ZrTi2 (space group P6/mmm), +1% biaxial strain in the (0001) plane; SevenNet-0 (machine-learned potential); energy relative to the unstrained cell 0.664 meV/atom; mean in-plane stress, positive in tension 0.546 GPa
Hg5S3Se2 (space group R3m), +1% biaxial strain in the (0001) plane; PW91; energy relative to the unstrained cell 1.469 meV/atom; mean in-plane stress, positive in tension 0.811 GPa
δ-MoN (space group P63mc), +1.5% uniaxial strain along [0001]; MACE-MPA-0 (machine-learned potential) (remark: doubtful); energy relative to the unstrained cell 4.553 meV/atom; uniaxial stress, positive in tension 10.12 GPa
ordered Hf₀.₅Zr₀.₅SSe (space group P3̄m1), ε_[11̄00] = +1%, uniaxial; PBE+D3(BJ); energy relative to the unstrained cell 0.823 meV/atom; uniaxial stress, positive in tension 1.201 GPa
ordered In₀.₂₅Ga₀.₂₅Al₀.₅P (space group P4̄2m), ε_[001] = -3.6%, uniaxial; PBE; energy relative to the unstrained cell 6.606 meV/atom; uniaxial stress, positive in tension -2.528 GPa
MoZrSe₄, free-standing 2D crystal, uniaxial strain εyy = +2%, y in-plane and ⊥ shortest lattice vector; PET-OMAD-S (machine-learned potential); energy relative to the unstrained cell 2.586 meV/atom; uniaxial stress, positive in tension 1.210 N/m
GaIn₅AsP₂Sb₃ (space group Pm), +3.6% shear deformation between [010] and [001]; PBEsol+D3(BJ); energy relative to the unstrained cell 2.472 meV/atom; shear stress 0.772 GPa
paraelectric lithium niobate (space group R3̄c), biaxially strained by +0.5% in the (0001) plane; SevenNet-0 (machine-learned potential); energy relative to the unstrained cell 0.393 meV/atom; mean in-plane stress, positive in tension 1.121 GPa
Nb₃Sb (space group Pm3̄n), biaxially strained by -3.6% in the (001) plane; AM05; energy relative to the unstrained cell 64.39 meV/atom; mean in-plane stress, positive in tension -16.72 GPa
ordered Ta₀.₅Nb₀.₅As₀.₅P₀.₅ (space group Imm2), biaxially strained by -3.6% in the (010) plane; PET-OMAD-S (machine-learned potential); energy relative to the unstrained cell 34.87 meV/atom; mean in-plane stress, positive in tension -9.980 GPa
YSc4N5 (space group I4/m), +2% biaxial strain in the (110) plane, other dimensions held; r2SCAN; energy relative to the unstrained cell 14.21 meV/atom; mean in-plane stress, positive in tension 8.964 GPa
Co6TiSiGe5 (space group P6mm), +1.5% uniaxial strain along [0001]; MACE-MPA-0 (machine-learned potential); energy relative to the unstrained cell 2.915 meV/atom; uniaxial stress, positive in tension 4.748 GPa
ordered In₁.₅Ga₀.₅O₃ (space group R3), +1.6% biaxial (101̄0) strain at constant perpendicular cell length; CHGNet 0.3.0 (machine-learned potential); energy relative to the unstrained cell 5.877 meV/atom; mean in-plane stress, positive in tension 4.573 GPa
CoRu (space group P3m1), ε_[0001] = +0.8%, uniaxial; MACE-MPA-0 (machine-learned potential); energy relative to the unstrained cell 0.946 meV/atom; uniaxial stress, positive in tension 3.010 GPa
ordered In₀.₅Ga₁.₅O₃ (space group Cm), biaxially strained by +4.5% in the (001) plane; GFN1-xTB (tight binding); energy relative to the unstrained cell 32.44 meV/atom; mean in-plane stress, positive in tension 9.071 GPa
ordered Mo₀.₂₅W₀.₇₅S₀.₅Se₁.₅, free-standing 2D crystal, biaxial in-plane strain ε = +1.5%; GFN1-xTB (tight binding); energy relative to the unstrained cell 5.030 meV/atom; mean in-plane stress, positive in tension 1.683 N/m